HSE06 hybrid DFT predicts that rhombohedral BaPtF6 (barium hexafluoroplatinate(IV)) in R-3 has an electronic part of the relative permittivity (ε_el) of 2.63, a refractive index (RI) of 1.62, an optical anisotropy Δn of 0.070, an optical reflectivity at photon energies below E_g of 0.056 and a high-frequency polarizability α_∞ of 9.56 Å³ per formula unit.
r2SCAN+U predicts that CoTeO3 in Pnma has a square root of the a-axis mean-square displacement of Co at 298 K of 0.083 Å, a root mean square displacement (RMSD) of Co along the crystallographic b axis at 298 K of 0.075 Å, a square root of the c-axis mean-square displacement (MSD) of Co at 298 K of 0.083 Å, a square root of the a-axis mean-square displacement of Te at 298 K of 0.069 Å, a root mean square displacement (RMSD) of Te along the crystallographic b axis at 298 K of 0.073 Å and a square root of the c-axis mean-square displacement (MSD) of Te at 298 K of 0.065 Å.
PBEsol + SOC gives Ba2Bi in I4/mmm a resistivity at 300 K with current parallel to a of 130 uOhm cm and a ρ (I ∥ c) at 300 K of 1200 uOhm cm.
r2SCAN + SOC predicts that hole carriers in orthorhombic ZnInGaO4 (indium gallium zinc oxide) in Cmcm has a thermopower at 900 K for a doping level of 1e+18 cm⁻³ of 816 μV/K, a thermopower at 900 K for a doping level of 1e+19 cm⁻³ of 618 μV/K, a thermopower at 900 K for a doping level of 1e+20 cm⁻³ of 420 μV/K and a thermopower at 900 K for a doping level of 1e+21 cm⁻³ of 224 μV/K.
r2SCAN+rVV10 predicts that tetragonal BaTe2 (barium ditelluride) in I4/mcm has a square root of the c-axis mean-square displacement (MSD) of Ba at 298 K of 0.113 Å, a u_rms,⊥c(Ba, 298 K) of 0.123 Å, a square root of the c-axis mean-square displacement (MSD) of Te at 298 K of 0.130 Å and a u_rms,⊥c(Te, 298 K) of 0.129 Å.
r2SCAN meta-GGA predicts that tetragonal CaCu2O4 in I41/a (for T = 300 K) has a κ_L ∥ a (within one 100 nm grain) of 8.7 W m-1 K-1, a grain-interior phonon thermal conductivity parallel to b at 100 nm grain size of 8.7 W m-1 K-1 and a lattice thermal conductivity along the c axis within a single 100 nm grain of 12 W m-1 K-1.
r2SCAN + SOC predicts that tetragonal BeZnGe2As4 in I-42m (remark: The undoped crystal's own electrons and holes change the coefficient by 10 μV/K or more up to 10¹⁹ per cm³ at 300 K, up to 10²⁰ at 600 K and up to 10²⁰ at 900 K, and the second set's often at heavier doping and lower temperature too. Those values, of which some even have their sign reversed, hang on the gap, and on giving electrons and holes the same relaxation time. r2SCAN can close a real gap. HSE06 gives these bands a gap of 0.37 eV) has an undoped conductivity σ divided by scattering time τ at 300 K of 0.65 ×10¹⁸ per Ω m s, an undoped conductivity σ divided by scattering time τ at 600 K of 2.3 ×10¹⁸ per Ω m s and an undoped conductivity σ divided by scattering time τ at 900 K of 4.9 ×10¹⁸ per Ω m s.
r2SCAN meta-GGA gives zircon-type scandium orthophosphate a temperature coefficient of the valence band edge at 300 K (fixed lattice) of 0.30 meV/K, a zero-point shift ΔE_VBM without lattice expansion of 333 meV and a fixed-lattice ΔE_VBM(300 K) of 373 meV.